Task: estimate the r2SCAN+rVV10 result for single Al atom on freestanding 1T-HfS₂ monolayer with two S vacancies at nearest sites on opposite faces (where it lands, in a periodic sheet of 46 atoms) (remark: the spin state depends on the k-mesh).
Answer: highest occupied level relative to vacuum on the atom side -4.98 eV and E_LUMO vs. vacuum level on the side with the atom -4.83 eV

Task: estimate the r2SCAN+rVV10 result for single Sc atom on freestanding pristine monolayer 1H-WSe₂ (where it lands, in a periodic sheet of 81 atoms).
Answer: highest occupied level relative to vacuum on the atom side -3.72 eV and E_LUMO vs. vacuum level on the side with the atom -3.42 eV

Q: What does HSE06+rVV10 on r2SCAN+rVV10 geometries give for single Cr atom on freestanding 1T-SnS₂ monolayer with two S vacancies at nearest sites on opposite faces (where it lands, in a periodic sheet of 46 atoms) (remark: the spin state depends on the k-mesh)?
A: The highest occupied level relative to vacuum on the atom side is -5.96 eV and the E_LUMO vs. vacuum level on the side with the atom is -5.09 eV.

Task: estimate the HSE06+rVV10 on r2SCAN+rVV10 geometries result for one Na atom on free-standing monolayer h-BN with a single B vacancy (where it lands, in a periodic sheet of 71 atoms).
Answer: highest occupied level relative to vacuum on the atom side -5.70 eV and E_LUMO vs. vacuum level on the side with the atom -3.10 eV

Task: estimate the r2SCAN+rVV10 result for one Rh atom on free-standing monolayer h-BN with a divacancy (where it lands, in a periodic sheet of 70 atoms).
Answer: highest occupied level relative to vacuum on the atom side -4.90 eV and E_LUMO vs. vacuum level on the side with the atom -4.02 eV

Q: What does HSE06+rVV10 on r2SCAN+rVV10 geometries give for one Al atom on free-standing pristine monolayer 1H-WSe2, at 6% biaxial tension (where it lands, in a periodic sheet of 81 atoms) (remark: the spin state depends on the k-mesh)?
A: The highest occupied level relative to vacuum on the atom side is -4.64 eV and the E_LUMO vs. vacuum level on the side with the atom is -4.35 eV.

Task: estimate the r2SCAN+rVV10 result for one Cs atom on free-standing pristine monolayer 1T-HfSe2 (where it lands, in a periodic sheet of 48 atoms) (remark: the spin state depends on the k-mesh).
Answer: highest occupied level relative to vacuum on the atom side -3.68 eV and E_LUMO vs. vacuum level on the side with the atom -3.61 eV

Q: What does HSE06+rVV10 on r2SCAN+rVV10 geometries give for isolated Pd atom on substrate-free 1H-WSe₂ single layer with a same-side Se vacancy pair on nearest-neighbour sites of the upper face (where it lands from above, in a periodic sheet of 79 atoms)?
A: The highest occupied level relative to vacuum on the atom side is -5.51 eV and the E_LUMO vs. vacuum level on the side with the atom is -3.92 eV.